Task: estimate the PBE result for RuUB₄ [#65].
Answer: calculated electronic band gap 0.00 eV

Task: estimate the r²SCAN result for GdKTe₂ [#166].
Answer: calculated electronic band gap 1.70 eV

Task: estimate the HSE06 result for LiCuPt2O6 [Cm].
Answer: calculated electronic band gap 1.18 eV

Q: What does HSE06 give for K₂PH₂ [#44]?
A: The calculated electronic band gap is 1.87 eV.

Task: estimate the HSE06 result for KBF₄ [#216].
Answer: calculated electronic band gap 9.16 eV

Task: estimate the HSE06 result for Ra2ThO4 [P21/c].
Answer: calculated electronic band gap 4.07 eV

Task: estimate the r²SCAN result for VTiNaO₄ [#11].
Answer: calculated electronic band gap 0.66 eV

Q: What does r²SCAN give for HfK₂Se₃ [#12] (no spin)?
A: The calculated electronic band gap is 2.38 eV.